Simulation summary

Within r2SCAN meta-GGA, orthorhombic Pb2PdCs in Cmcm, #63 is found to have an E_form of -0.34 eV/atom.
Within r2SCAN meta-GGA, InZrTe in P4/nmm is found to have a ratio of absorption cross-section to particle volume for a small sphere suspended in water at wavelengths of 400 to 700 nm of 10 μm²/μm³ and a ratio of absorption cross-section to particle volume for a small sphere suspended in water at wavelengths of 700 to 1350 nm of 8.5 μm²/μm³.
Li2PuMo2O10 in P-1 was studied in r2SCAN meta-GGA, where its magnetic moment per atom equals 0.13 μ_B/atom.
Within r²SCAN+U+rVV10, triclinic FeTeBr7 in P1, #1 is found to have a magnitude of ms(Fe) with SOC of 3.85 Bohr magnetons.
hexagonal InMgHo in P-62m, #189 was studied in r2SCAN meta-GGA, where its bulk modulus equals 60 GPa.
monoclinic InBiLi2Se4 in P2/m, #10 was studied in r2SCAN meta-GGA, where its E_form equals -0.89 eV/atom.
orthorhombic Zn4Ag5Ca2 in Fmmm, #69 was studied in r2SCAN meta-GGA, where its ε″ (interband, 0.5 eV) equals 116, its ε″ (interband, 0.75 eV) equals 68, its ε″ (interband, 1 eV) equals 43, its ε″ (interband, 1.25 eV) equals 23, its ε″ (interband, 1.5 eV) equals 17 and its ε″ (interband, 2 eV) equals 9.1.
monoclinic TlBr2F in C2/m, #12 was studied in r²SCAN+rVV10, where its volume equals 29.3 Å3/atom.
Within r²SCAN+rVV10 shifted to the HSE06 gap, K2USnSe4 in P2/m is found to have a static refractive index n(0) of 2.55, an ε_inf of 6.48, a real part of the complex refractive index at 589 nm of 2.98, a Δn (long-wavelength limit) of 0.369, a birefringence value (Δn) at λ = 589 nm of 0.726 and a direct-transition absorption onset at α = 1 × 10⁴ cm⁻¹ of 2.01 eV.
Within r2SCAN meta-GGA, tetragonal Nb4SiSb2 in I4/mcm, #140 is found to have an average Bader volume of Nb of 15.9 Å3, an average Bader volume of Si of 15.2 Å3 and an average Bader volume of Sb of 27.8 Å3.
monoclinic UCdPb2O6 in P21/c, #14 was studied in r2SCAN meta-GGA, where its minimum uranium–oxygen bond distance d_min equals 2.01 Å, its minimum cadmium–oxygen bond distance d_min equals 2.29 Å and its minimum lead–oxygen bond distance d_min equals 2.40 Å.
Within r²SCAN+rVV10, orthorhombic HgSr2As2 in Cmc21, #36 is found to have an E_form of -1.07 eV/atom.
orthorhombic RuY3Sr in Pmma, #51 was studied in r2SCAN meta-GGA, where its magnitude of e²qQ/h at the Ru site equals 113 MHz and its maximum ruthenium nuclear quadrupole resonance (NQR) frequency equals 33.6 MHz.
monoclinic Zr2MnNa2S6 in C2/m, #12 was studied in r2SCAN meta-GGA, where its electron effective mass m* equals 1.00 m0.
cubic Au2Nb3N in P4132, #213 was studied in r2SCAN meta-GGA, where its volume equals 15.0 Å3/atom.
Within r2SCAN meta-GGA, monoclinic HgAg2GeS4 in Pc, #7 is found to have an elastic shear modulus of 15.0 GPa, a Young's modulus of 41.4 GPa, a Poisson's ratio of 0.38, a ρ of 5.53 g/cm3, a bulk modulus −V(∂P/∂V) of 56.5 GPa and an elastic anisotropy (universal index) of 0.23. When HgAg2GeS4 (orthorhombic) is measured, the density is 5.629 g/cm³ (X-ray density).